Simulation summary

We ran optB88-vdW//r²SCAN+rVV10 on AlCl3 adsorbed on a full inhibitor layer of (dimethylamino)trimethylsilane (bound by SiMe3(NMe2) → SiC5H14N* + ½ H2; 1.9 per nm²), less one molecule per cell, on bare Ru(0001) (1.57 nm² cell) (remark: not checked against measurements) and found that its non-dissociative adsorption energy (negative if bound) is -2.62 eV.

We ran ωB97M-V//r²SCAN+rVV10 on Mo(CO)6 adsorbed on a full inhibitor layer of aniline (bound by aniline + OH* → C6H6N* + H2O; 4.5 per nm²), less one molecule per cell, on amorphous Al<sub>2</sub>O<sub>3</sub> film surface with an areal OH density of 7.2/nm² (1.11 nm² surface unit cell) (remark: not checked against measurements; one patch of a glass that a learned potential made; the slab has a lower form) and found that its non-dissociative adsorption energy (negative if bound) is -0.50 eV.

We ran r²SCAN+rVV10 on bis(ethylcyclopentadienyl)ruthenium adsorbed on a full inhibitor layer of 3-hexyne (bound by hexyne → C6H9* + ½ H2; 3.4 per nm²), less one molecule per cell, on pristine W(110) (1.48 nm² surface unit cell) (remark: not checked against measurements) and found that its non-dissociative adsorption energy (negative if bound) is -0.89 eV.

When RuO4 adsorbed on a full inhibitor layer of butanoic acid (bound by nPrCOOH + OH* → C4H7O2* + H2O; 3.4 per nm²), less one molecule per cell, on amorphous SiO2 with 4.1 OH per nm² (1.45 nm² cell) is calculated with rev-vdW-DF2//r²SCAN+rVV10 (remark: not checked against measurements; one patch of a glass that a learned potential made; the slab has a lower form), the non-dissociative adsorption energy (negative if bound) is -0.38 eV.